First-principles data

[r2SCAN meta-GGA] LiSnS2 (R-3m), (10-10) surface, 8.7 Å film: mean distance to the nearest neighbour = 2.470 Å, distance between the film's outermost nuclei = 9.009 Å, shortest distance between two atoms = 2.348 Å
[GGA-PBEsol] Ca5Ag4Zn, film, in (101) orientation,, around 7 Å thick, {510} surface in the parent cubic setting, substitutional Au on the outermost Ag sites: mean distance to the nearest neighbour = 2.899 Å, height between the outermost atoms = 5.822 Å, distance from a replaced site to the nearest atom of the rest of the film = 2.921 Å
[r2SCAN meta-GGA] CN (Pnnm), (010) facet, 15.8 Å thick film: mean distance to the nearest neighbour = 1.415 Å, distance between the film's outermost nuclei = 14.02 Å, shortest distance between two atoms = 1.376 Å
[GGA-PBEsol] BaMgBi2 (P4/nmm), (100) surface, 7.0 Å film: mean distance to the nearest neighbour = 3.112 Å, distance between the film's outermost nuclei = 5.124 Å, shortest distance between two atoms = 2.778 Å
[r2SCAN meta-GGA] RuBiAs (P21/c), (010) surface, 9.7 Å film: mean distance to the nearest neighbour = 2.472 Å, distance between the film's outermost nuclei = 8.507 Å, shortest distance between two atoms = 2.340 Å
[r2SCAN meta-GGA] VHfNbC3 (P3m1), (11-20) surface, 4.7 Å film: mean distance to the nearest neighbour = 2.090 Å, distance between the film's outermost nuclei = 3.232 Å, shortest distance between two atoms = 1.991 Å
[GGA-PBEsol] CrMn2Ni (Fm-3m), (110) surface, 6.0 Å film (remark: doubtful): mean distance to the nearest neighbour = 2.402 Å, distance between the film's outermost nuclei = 4.230 Å, shortest distance between two atoms = 2.344 Å
[r2SCAN+rVV10] CrPO5 (P4/n), two-dimensional crystal, N = 2 layers: mean distance to the nearest neighbour = 1.533 Å, height between the outermost atoms = 10.30 Å, mean spacing of the layers = 4.531 Å
[rVV10] PtTe2 (C2/m), sheet, 1 layer: mean distance to the nearest neighbour = 2.736 Å, height between the outermost atoms = 2.872 Å, lattice constant a = 4.034 Å
[HSE06 hybrid DFT] MgCuInTe3 (Cm), (010) facet, 8.9 Å thick film: mean distance to the nearest neighbour = 2.653 Å, distance between the film's outermost nuclei = 7.294 Å, shortest distance between two atoms = 2.555 Å
[r2SCAN meta-GGA] Ta3Cu2Al3 (P3m1), (11-20) surface, 10.9 Å film: mean distance to the nearest neighbour = 2.546 Å, distance between the film's outermost nuclei = 8.912 Å, shortest distance between two atoms = 2.441 Å
[r2SCAN meta-GGA] CoCu6 (R-3m), (0001) facet, 14.4 Å thick film: mean distance to the nearest neighbour = 2.514 Å, distance between the film's outermost nuclei = 12.43 Å, shortest distance between two atoms = 2.514 Å
[HSE06 hybrid DFT] K3BP2 (C2/c), (110) surface, 12.3 Å film: mean distance to the nearest neighbour = 2.446 Å, distance between the film's outermost nuclei = 10.66 Å, shortest distance between two atoms = 1.762 Å
[r2SCAN meta-GGA] Ag2Cu3 (P4/nmm), (100) surface, 11.5 Å film: mean distance to the nearest neighbour = 2.555 Å, distance between the film's outermost nuclei = 10.18 Å, shortest distance between two atoms = 2.394 Å
[GGA-PBEsol] AgCl, (001) film, about 8 Å thick, with Rb for the outermost Ag: mean distance to the nearest neighbour = 2.782 Å, height between the outermost atoms = 7.509 Å, distance from a replaced site to the nearest atom of the rest of the film = 2.915 Å
[GGA-PBEsol] AuCu8, film, in (101) orientation,, around 10 Å thick, {311} surface in the parent cubic setting, substitutional Ag on the outermost Cu sites: mean distance to the nearest neighbour = 2.511 Å, height between the outermost atoms = 10.64 Å, distance from a replaced site to the nearest atom of the rest of the film = 2.516 Å